Computed values

| Crystal | Symmetry | Theory | Volume [Å3/atom] |
|---|---|---|---|
| rhombohedral Sc4Zr3O12 | R3, No. 146 | r2SCAN | 11.6 |